Computed values

* orthorhombic Y7Ir2Bi2 (space group Imm2): r2SCAN meta-GGA states at the Fermi level per eV per atom of its element (Y 4d) 0.51, states at the Fermi level per eV per atom of its element (Ir 5d) 0.15, states at the Fermi level per eV per atom of its element (Bi 6s) 0.009, states at the Fermi level per eV per atom of its element (Bi 6p) 0.25
* tetragonal MgWIr2 (space group P4/mmm): r2SCAN meta-GGA states at the Fermi level per eV per atom of its element (W 5d) 0.68, states at the Fermi level per eV per atom of its element (Ir 5d) 0.42
* monoclinic CeGeOSe2 (space group P21/m): r2SCAN meta-GGA states at the Fermi level per eV per atom of its element (Ce 5d) 0.045, states at the Fermi level per eV per atom of its element (Ce 4f) 2.79, states at the Fermi level per eV per atom of its element (Ge 4s) 0.20, states at the Fermi level per eV per atom of its element (Ge 4p) 0.13, states at the Fermi level per eV per atom of its element (O 2p) 0.036, states at the Fermi level per eV per atom of its element (Se 4p) 0.27
* orthorhombic Y2MgRu (space group Pnma): r2SCAN meta-GGA states at the Fermi level per eV per atom of its element (Y 4d) 0.58, states at the Fermi level per eV per atom of its element (Ru 4d) 0.40
* orthorhombic Sr3Cu2Al9 (space group Immm): r2SCAN meta-GGA states at the Fermi level per eV per atom of its element (Sr 4d) 0.54, states at the Fermi level per eV per atom of its element (Cu 3d) 0.074, states at the Fermi level per eV per atom of its element (Al 3p) 0.27
* orthorhombic CaYCu3 (space group Cmcm): r2SCAN meta-GGA states at the Fermi level per eV per atom of its element (Ca 3d) 0.52, states at the Fermi level per eV per atom of its element (Y 4d) 1.14, states at the Fermi level per eV per atom of its element (Cu 3d) 0.074
* rhombohedral Ca3Cu7Ag2 (space group R-3m): r2SCAN meta-GGA states at the Fermi level per eV per atom of its element (Ca 3d) 0.40, states at the Fermi level per eV per atom of its element (Cu 3d) 0.088, states at the Fermi level per eV per atom of its element (Ag 4d) 0.031
* tetragonal Hf3ZnIn2 (space group P4/mmm): r2SCAN meta-GGA states at the Fermi level per eV per atom of its element (Hf 5d) 0.88, states at the Fermi level per eV per atom of its element (Zn 3d) 0.020, states at the Fermi level per eV per atom of its element (In 5s) 0.007, states at the Fermi level per eV per atom of its element (In 5p) 0.14
* rhombohedral BaPtCuAl (space group R3m): r2SCAN meta-GGA states at the Fermi level per eV per atom of its element (Ba 5d) 0.58, states at the Fermi level per eV per atom of its element (Pt 5d) 0.25, states at the Fermi level per eV per atom of its element (Cu 3d) 0.11, states at the Fermi level per eV per atom of its element (Al 3p) 0.90
* orthorhombic Ni8SiP2 (space group Immm): r2SCAN meta-GGA states at the Fermi level per eV per atom of its element (Ni 3d) 0.55, states at the Fermi level per eV per atom of its element (Si 3p) 0.31, states at the Fermi level per eV per atom of its element (P 3p) 0.33
* orthorhombic La12Ni5Al (space group Immm): r2SCAN meta-GGA states at the Fermi level per eV per atom of its element (La 5d) 0.90, states at the Fermi level per eV per atom of its element (La 4f) 0.096, states at the Fermi level per eV per atom of its element (Ni 3d) 0.24, states at the Fermi level per eV per atom of its element (Al 3p) 0.46
* rhombohedral Cr2IrN (space group R3m): r2SCAN meta-GGA states at the Fermi level per eV per atom of its element (Cr 3d) 0.54, states at the Fermi level per eV per atom of its element (Ir 5d) 0.51, states at the Fermi level per eV per atom of its element (N 2p) 0.10
* tetragonal NiRhP (space group P4/nmm): r2SCAN meta-GGA states at the Fermi level per eV per atom of its element (Ni 3d) 0.12, states at the Fermi level per eV per atom of its element (Rh 4d) 0.12, states at the Fermi level per eV per atom of its element (P 3p) 0.082
* monoclinic ZrNiGe (space group P21/m): r2SCAN meta-GGA states at the Fermi level per eV per atom of its element (Zr 4d) 0.42, states at the Fermi level per eV per atom of its element (Ni 3d) 0.30, states at the Fermi level per eV per atom of its element (Ge 4s) 0.006, states at the Fermi level per eV per atom of its element (Ge 4p) 0.094
* orthorhombic Na2ZnGe (space group Cmcm): r2SCAN meta-GGA states at the Fermi level per eV per atom of its element (Zn 3d) 0.001, states at the Fermi level per eV per atom of its element (Ge 4s) 0.003, states at the Fermi level per eV per atom of its element (Ge 4p) 0.10
* monoclinic La4Ni2Al5 (space group P2/m): r2SCAN meta-GGA states at the Fermi level per eV per atom of its element (La 5d) 0.82, states at the Fermi level per eV per atom of its element (La 4f) 0.10, states at the Fermi level per eV per atom of its element (Ni 3d) 0.33, states at the Fermi level per eV per atom of its element (Al 3p) 0.52
* monoclinic V2Ni6Ir (space group C2/m): r2SCAN meta-GGA states at the Fermi level per eV per atom of its element (V 3d) 0.89, states at the Fermi level per eV per atom of its element (Ni 3d) 0.88, states at the Fermi level per eV per atom of its element (Ir 5d) 0.91
* rhombohedral Hf2V3Rh (space group R-3m): r2SCAN meta-GGA states at the Fermi level per eV per atom of its element (Hf 5d) 0.27, states at the Fermi level per eV per atom of its element (V 3d) 0.55, states at the Fermi level per eV per atom of its element (Rh 4d) 0.20
* tetragonal Cu2NiAl (space group P4/mmm): r2SCAN meta-GGA states at the Fermi level per eV per atom of its element (Cu 3d) 0.16, states at the Fermi level per eV per atom of its element (Ni 3d) 0.80, states at the Fermi level per eV per atom of its element (Al 3p) 0.54
* hexagonal LaHg2 (space group P6/mmm): r2SCAN meta-GGA states at the Fermi level per eV per atom of its element (La 5d) 1.14, states at the Fermi level per eV per atom of its element (La 4f) 0.16, states at the Fermi level per eV per atom of its element (Hg 5d) 0.020
* orthorhombic Ta3Al5 (space group Cmmm): r2SCAN meta-GGA states at the Fermi level per eV per atom of its element (Ta 5d) 0.68, states at the Fermi level per eV per atom of its element (Al 3p) 0.14
* monoclinic Ba3GaSn3 (space group C2/m): r2SCAN meta-GGA states at the Fermi level per eV per atom of its element (Ba 5d) 0.35, states at the Fermi level per eV per atom of its element (Ga 4s) 0.046, states at the Fermi level per eV per atom of its element (Ga 4p) 0.18, states at the Fermi level per eV per atom of its element (Sn 5s) 0.019, states at the Fermi level per eV per atom of its element (Sn 5p) 0.24
* orthorhombic Mg3Hf2In3 (space group Pmmm): r2SCAN meta-GGA states at the Fermi level per eV per atom of its element (Hf 5d) 0.95, states at the Fermi level per eV per atom of its element (In 5s) 0.014, states at the Fermi level per eV per atom of its element (In 5p) 0.16
* trigonal CsKHg2Sb2 (space group P-3m1): r²SCAN+rVV10 states at the Fermi level per eV per atom of its element (Hg 5d) 0.006, states at the Fermi level per eV per atom of its element (Sb 5s) 0.00, states at the Fermi level per eV per atom of its element (Sb 5p) 0.071
* orthorhombic CaLaRhAu (space group Amm2): r2SCAN meta-GGA states at the Fermi level per eV per atom of its element (Ca 3d) 0.34, states at the Fermi level per eV per atom of its element (La 5d) 0.69, states at the Fermi level per eV per atom of its element (La 4f) 0.074, states at the Fermi level per eV per atom of its element (Rh 4d) 0.24, states at the Fermi level per eV per atom of its element (Au 5d) 0.040
* monoclinic La3IrPt2 (space group C2/m): r2SCAN meta-GGA states at the Fermi level per eV per atom of its element (La 5d) 0.67, states at the Fermi level per eV per atom of its element (La 4f) 0.060, states at the Fermi level per eV per atom of its element (Ir 5d) 0.14, states at the Fermi level per eV per atom of its element (Pt 5d) 0.079
* tetragonal Sr2NiZn7 (space group P-4m2): r2SCAN meta-GGA states at the Fermi level per eV per atom of its element (Sr 4d) 0.82, states at the Fermi level per eV per atom of its element (Ni 3d) 0.67, states at the Fermi level per eV per atom of its element (Zn 3d) 0.007
* orthorhombic Mg4Co (space group Ibam): r2SCAN meta-GGA states at the Fermi level per eV per atom of its element (Co 3d) 0.50
* monoclinic Li2SbSe3 (space group C2/m): r2SCAN meta-GGA states at the Fermi level per eV per atom of its element (Sb 5s) 0.34, states at the Fermi level per eV per atom of its element (Sb 5p) 0.031, states at the Fermi level per eV per atom of its element (Se 4p) 0.42
* La2RuRh3Sb4 (space group P-4m2): r2SCAN meta-GGA states at the Fermi level per eV per atom of its element (La 5d) 0.77, states at the Fermi level per eV per atom of its element (La 4f) 0.11, states at the Fermi level per eV per atom of its element (Ru 4d) 1.00, states at the Fermi level per eV per atom of its element (Rh 4d) 0.48, states at the Fermi level per eV per atom of its element (Sb 5s) 0.058, states at the Fermi level per eV per atom of its element (Sb 5p) 0.29
* tetragonal Y4PdIn3 (space group P4/mmm): r2SCAN meta-GGA states at the Fermi level per eV per atom of its element (Y 4d) 0.65, states at the Fermi level per eV per atom of its element (Pd 4d) 0.18, states at the Fermi level per eV per atom of its element (In 5s) 0.033, states at the Fermi level per eV per atom of its element (In 5p) 0.26
* monoclinic PdAu2Ga4 (space group C2/m): r2SCAN meta-GGA states at the Fermi level per eV per atom of its element (Pd 4d) 0.15, states at the Fermi level per eV per atom of its element (Au 5d) 0.060, states at the Fermi level per eV per atom of its element (Ga 4s) 0.071, states at the Fermi level per eV per atom of its element (Ga 4p) 0.28